Simulation summary

r2SCAN predicts that N_i in Cu [Fm-3m] (lowest-energy site, N coordinated by 6 Cu) has a Bader charge of N of -1.18 e and a Bader volume of N of 8.3 Å³.
ωB97M-V//ωB97X-D3(BJ) predicts that the gas-phase dissociation Mo(O)MeCl → MoMeCl + O (remark: not checked against measurements) has a bond dissociation energy at 0 K of 6.55 eV.
optB88-vdW//rev-vdW-DF2 predicts that the elementary step CH3C(C)CC(CH2)CH2* + O* → CH3C(C)CC(CH)CH2* + OH* on Ru(10-15) (remark: the same calculation in rev-vdW-DF2 missed its lab check) has an activation barrier from the separately adsorbed reactants of 1.62 eV.
r2SCAN ΔSCF on r2SCAN+rVV10 geometries gives a surface Ti atom (bonded to 8 Si, and to N of the adsorbate; 0.1 Å above the adsorbate-free surface's top heavy atom) beside intact adsorbed SiMe2(NMe2)2 on bare, unpassivated (001) surface of the C54 polymorph of TiSi2 (surface concentration Γ = 0.64 nm⁻²) (remark: its lab check passed, but had no case like this; the thin slab distorts; the surface is metastable, as it has a lower form) a core-level Ti 2p3/2 binding-energy shift (relative to the substrate's own line) of 0.75 eV, an initial-state part of the Ti 2p3/2 shift (relative to the substrate's own line) of 1.15 eV and a final-state (screening) part of the Ti 2p3/2 shift (relative to the substrate's own line) of -0.40 eV.
r2SCAN+rVV10 gives the band of the bend of OH bonded to Si (mixed with the Si-O stretch of OH bonded to Si; 6 modes per cell) at the reacting site after the step O-H* + MoOCl4 → O-MoOCl3* + HCl on (101) surface of α-cristobalite SiO2 with 4.9 Q³ silanols/nm² (1.6 nm² surface cell) (remark: such values missed their lab check in r2SCAN+rVV10; the product may have lower forms) a harmonic wavenumber (intensity-weighted mean) of 893 cm-1 and a harmonic wavenumber with D in place of H of 678 cm-1.
r2SCAN + transition-state theory with a kT/h prefactor gives a Si dangling bond backed by two C and one N near the nitrided SiO2/4H-SiC(11-20) interface (0.6 Å into the 4H-SiC from interface 2, total charge 0, reaction: Si-H + H′2 → Si-H′ + HH′) (remark: one path at one site in one model; the same calculation in HSE06 missed its lab check) a log10 of the zero-point-corrected forward rate per second (at 125 °C) of -12.5, a log10 of the zero-point-corrected forward rate per second (at 400 °C) of -1.9, a log10 of the zero-point-corrected reverse rate per second (at 125 °C) of -20.5 and a log10 of the zero-point-corrected reverse rate per second (at 400 °C) of -6.6.
HSE06 predicts that Pt_i in hexagonal GaN (lowest formation energy configuration for each q) (remark: not checked against measurements) has a lowest principal value of the elastic dipole (positive if it expands the crystal) (charge +1, Fermi level at the valence band top) of 25.4 eV, a middle principal value of the elastic dipole (positive if it expands the crystal) (charge +1, Fermi level at the valence band top) of 27.2 eV and a highest principal value of the elastic dipole (positive if it expands the crystal) (charge +1, Fermi level at the valence band top) of 33.4 eV.
r2SCAN+rVV10 gives the surface formed by adsorbing H atoms on bare amorphous InGaZnO4 at an areal density of 6.9 nm⁻² (1.16 nm² supercell) (remark: a rebuilt layer, which a real surface needn't reach; one patch of a glass that a learned potential made) a number of broken back bonds in the cell of 8.